Simulation summary

## Na3ScGe2Se6 (C2)
HSE06 results
calculated Eg (direct): 2.84 eV
calculated band-gap energy (incl. SOC): 2.73 eV

## Cs3Ba(PO4)Te (Pmc2_1)
HSE06 results
calculated Eg (direct): 3.29 eV
D_calc: 4.61 g/cm³
energy above the lowest-energy combination of other phases: 52 meV atom⁻¹

## (2-1-12) MgCd8TeS8 surface (P-31m)
r2SCAN results
ionisation energy: 5.57 eV

## In11P8Te4 (P-42m)
r2SCAN+rVV10 results
mean atomic volume: 28.6 Å3/atom

## Cs2Mg2RhSb3O12 (P-1)
a learned potential, on slabs that it relaxed and DFT didn't results
area-weighted surface energy of the Wulff shape (MLIP-relaxed slabs, no DFT relaxation): 0.85 J/m2
relative area of the predominant {hkl} family on the equilibrium crystal shape (ECS), from MLIP-optimized slabs without DFT reoptimization: 24 %
flatness of the equilibrium crystal shape from slabs relaxed with a machine-learning potential rather than DFT: 1.01
elongation of the Wulff construction from slabs optimized with a machine learning interatomic potential but not with DFT: 2.01
Wulff particle sphericity Ψ (surface slabs relaxed by a machine-learning force field, not DFT): 0.88

## Ag15Cd8GaGe8S32 (P1)
r2SCANh results
magnetization M: 0.00 μB/atom

## SnO2 (Pnma)
r2SCAN+rVV10 results
formation enthalpy: -1.90 eV per atom
expt.: SnO2 (tetragonal, P42/mnm): formation enthalpy = -577.6 kJ/mol (298.15 K)

## Ti7N9 (P4/mmm)
r2SCAN results
magnetization M: 0.00 μB/atom

## GeSe (Cmcm)
r2SCAN+rVV10 results
E_exf: 28.0 meV/Å²
exfoliation energy E_exf (dispersion term omitted): 10.8 meV/Å²

## (001) Ag2TiAl surface (P4mm)
r2SCAN results
γ_surf: 0.97 J/m2

## SrZn4Te5 (P213)
r2SCAN+rVV10 results
formation enthalpy: -0.76 eV per atom

## MoO3-II (P21/m)
optB86b-vdW results
magnetization M: 0.00 μB/atom

## Cu34Ga11Al6 (R3m)
PBEsol results
magnetization M: 0.00 μB/atom

## Co11Ga (P-3m1), hydrogen interstitial
r2SCAN results
binding energy of an extra hydrogen atom to the host lattice: -0.04 eV
partial atomic volume of a single added H atom: 0.6 Å3
net cell magnetic moment change ΔM for one added H atom: -1.21 Bohr magnetons
loss of net moment upon insertion of a single hydrogen atom: 1.21 Bohr magnetons

## Ni3GeBi (P-6m2)
r2SCAN+rVV10 results
remark: with spin-orbit coupling
energy above the lowest-energy combination of other phases: 145 meV atom⁻¹

## YAs (P63/mmc)
HSE06 results
calculated E_gap: 0.00 eV